Simulation summary

[r²SCAN] cubic BAs (space group F-43m), point defect Sb_{B}, defect charge of +2 (remark: such values missed their lab check): initial-state As 3d core-level binding-energy shift relative to the perfect crystal, averaged over 4 atoms 2.5 Å from the defect center = 1.40 eV
[r²SCAN] zinc-blende GaAs (space group F-43m), vacancy of As, charge +1 (remark: such values missed their lab check; one k-point can split like atoms by about 0.3 eV): initial-state As 3d core-level binding-energy shift relative to the perfect crystal, averaged over 2 atoms 3.8 Å from the defect center = 0.25 eV, initial-state As 3d core-level binding-energy shift relative to the perfect crystal, averaged over 2 atoms 3.9 Å from the defect center = 0.13 eV, mean As 3d BE shift vs. defect-free bulk in the initial-state approximation (2 atoms 4.0 Å from the defect centre, lower-valued of 2 groups at this distance) = 0.10 eV, average initial-state As 3d core-level shift (CLS, binding-energy scale) from pristine bulk for 4 atoms in the shell 4.0 Å from the defect center, higher in value of the shell's 2 environments = 0.39 eV, initial-state As 3d core-level binding-energy shift relative to the perfect crystal, averaged over 2 atoms 4.1 Å from the defect center = 0.35 eV
[r²SCAN] zinc-blende AlAs, point defect v_{As}, defect charge of -1 (remark: such values missed their lab check): initial-state As 3d core-level binding-energy shift relative to the perfect crystal, averaged over 4 atoms 3.7 Å from the defect center = -0.20 eV, initial-state As 3d core-level binding-energy shift relative to the perfect crystal, averaged over 8 atoms 4.0 Å from the defect center = -0.38 eV
[r²SCAN] CuAu-I ordered InGaAs2 (space group P-4m2), vacancy of As next to a vacancy of Ga, In and Ga in alternate (001) planes (the real alloy is mostly random), charge -2 (remark: such values missed their lab check; one k-point can split like atoms by about 0.3 eV): initial-state As 3d core-level binding-energy shift relative to the perfect crystal, averaged over 2 atoms 2.8 Å from the defect center = -0.98 eV, initial-state As 3d core-level binding energy shift relative to the pristine crystal for an atom 3.0 Å from the defect center = -1.07 eV, initial-state As 3d core-level binding-energy shift relative to the perfect crystal, averaged over 2 atoms 4.1 Å from the defect center = -0.26 eV, initial-state As 3d core-level binding-energy shift relative to the perfect crystal, averaged over 2 atoms 4.3 Å from the defect center = -0.16 eV